First-principles data

LuScFe6B4 (space group P6/mmm) by r²SCAN → largest local moment 1.91 Bohr magnetons, magnetization 0.00 T, magnitude of the spin polarisation P at the Fermi energy 0.0 %, E(lowest non-FM order) − E(FM) -4.5 meV per magnetic atom
NaH2BCO5 (space group P21) by r2SCAN+rVV10 → magnetization M 0.00 μB/atom
TlPbAcSe6 (space group I4cm) by r²SCAN → theoretical energy gap 0.48 eV
KC8Br (space group Cmmm) by r2SCAN+rVV10 → magnetization M 0.00 μB/atom
BaFe2O2S2 (space group Fmmm) by r²SCAN → magnetization M 0.00 μB/atom
cobalt(IV) fluoride (space group P2/c) by r2SCAN+U → largest local moment 2.31 Bohr magnetons, magnetization 0.00 T, E(lowest non-FM order) − E(FM) -7 meV per magnetic atom
Sc3AlN (space group Pm-3m) by GGA-PBE → G 86 GPa, E 205 GPa; vs experiment: Young's modulus 249 GPa (cubic)
Hf2TcOs (space group P4/mmm) by r²SCAN → volume 17.0 Å3/atom
Li3Sr3Ni4N4 (space group Immm) by PBEsol+DMFT at 600 K → smaller of the magnetic-ion shares of the valence and conduction band edge states in DMFT, taken as 0 when no gap exists or a wide band sets it 0.0 %
Gd2CoAl3 (space group P63/mmc) by r²SCAN → ΔEf -0.45 eV/atom
K2B3H11 (space group Cm) by GGA-PBE → volume 12.2 Å3/atom
RbZnSb (space group P63/mmc) by GGA-PBE → volume 34.8 Å3/atom
KScO2 (space group R-3m) by r2SCAN+rVV10 → magnetization M 0.00 μB/atom
caesium silver bismuth chloride (space group P-3m1) by r2SCAN+rVV10 → density ρ 4.32 g/cm^3, energy relative to the most stable decomposition products 25 meV/atom, cohesion energy 3.14 eV/atom
YFeNi (space group Imma) by r²SCAN → largest local moment 2.68 Bohr magnetons, magnetization 0.57 T, magnitude of the spin polarisation P at the Fermi energy 31 %, E(lowest non-FM order) − E(FM) 23 meV per magnetic atom
KP2 (space group R-3m) by r²SCAN → magnetization M 0.00 μB/atom
SrCoZnIn4 (space group P4/mmm) by r²SCAN → volume 23.0 Å3/atom
KLiS (space group P4/nmm) by r²SCAN → ΔEf -1.43 eV/atom
BiUTe (space group P4/nmm) by r2SCAN+rVV10 → G 35 GPa, E 89 GPa
HfNF (space group R-3m) by r2SCAN+rVV10 → ΔEf -2.86 eV/atom
Sc2MgAlC4 (space group Immm) by r²SCAN → G 114 GPa, E 274 GPa
Hg2As3I (space group C2/c) by HSE → theoretical minimum direct energy gap 1.46 eV
ScPdP (space group F-43m) by r2SCAN+rVV10 → G 43 GPa, E 117 GPa
perovskite KNiF3 (space group Pm-3m) by r2SCAN+U+rVV10 → volume 12.8 Å3/atom